PtTcP8F24 [P-43m] | r²SCAN | formation energy from the elements: -2.40 eV per atom
RbCoO₂ [No. 122] | HSE06 | formation energy from the elements: -1.41 eV per atom
NaMgBi [P-62m] | r²SCAN | magnetic moment per atom: 0.00 μ_B/atom
Al2O3 [R-3] | HSE06 | calculated minimum vertical gap between the valence and conduction bands: 7.38 eV; vs experimental value: Al2O3 (α, R-3c): band gap 8.8 eV (300 K)
Mn₅Ge₃ [No. 140] | r²SCAN | volume: 14.8 Å^3/atom
Ag₂MgO₄ [No. 141] | r²SCAN | volume: 13.4 Å^3/atom
LaZn₃As₃ [No. 164] | r²SCAN | magnetic moment per atom: 0.00 μ_B/atom
inverse perovskite Sr₃GeO [No. 62] | r²SCAN+rVV10 | formation energy from the elements: -1.64 eV per atom
(112)-oriented ordered BeGe₀.₅Si₀.₅As₂ surface [No. 82] | r²SCAN (remark: may be polar) | surface energy γ: 1.13 J/m2
Sr₈Hf₃Ge₅O₂₄ [No. 88] | r²SCAN | K0: 107 GPa
Sr2SnO4 [Pbam], (111) surface | r²SCAN | valence band maximum below the vacuum level: 4.14 eV
ordered InSb₀.₇₅As₀.₂₅ [No. 215] | r²SCAN+rVV10 | shear modulus μ: 23 GPa | E-modulus: 60 GPa
Hg32Be7TcSe40 [P-4] | r²SCAN+rVV10 | K0: 56 GPa
(0001)-oriented Zn₃Re₄Si₅O₆N₁₀ surface [No. 160] | PBEsol (remark: may be polar) | surface energy γ: 1.96 J/m2
Sc2HfPb2N2 [P-3m1] | r²SCANh | formation energy from the elements: -1.25 eV per atom
ScZrFe4 [F-43m] | r²SCAN | volume: 14.7 Å^3/atom
HgCd₅Te₆ [No. 157] | r²SCAN+rVV10 | formation energy from the elements: -0.45 eV per atom
BiSbO4 [P-1] | r²SCAN | formation energy from the elements: -1.48 eV per atom
Ge(SO₄)(SeO₃) [No. 147], (0001) face | HSE06, as a correction to r²SCAN+rVV10 | IP (HSE06): 10.83 eV | HSE06 electron affinity of the most stable surface: 5.98 eV
9R-SiC [No. 160] | r²SCAN | theoretical density: 3.22 g cm⁻³ | energy above the convex hull of competing phases: -298 meV/atom | cohesive energy: 6.44 eV per atom; vs experimental value: SiC (phase not stated): density 3.18 g/cm³ (fibre), cohesive energy 1183 kJ/mol
KLi₃TiO₄ [No. 2] | r²SCAN+rVV10 | shear modulus μ: 42 GPa | E-modulus: 104 GPa
Tl2Ge2O7 [Fd-3m] | r²SCAN | theoretical density: 9.07 g cm⁻³ | energy above the convex hull of competing phases: -5 meV/atom | cohesive energy: 4.24 eV per atom
Mg2HgF6 [P42/mnm] | HSE06 | calculated energy gap: 4.80 eV
AlWO4 [P21/c], (011) surface | r²SCAN+U | surface energy γ: 1.52 J/m2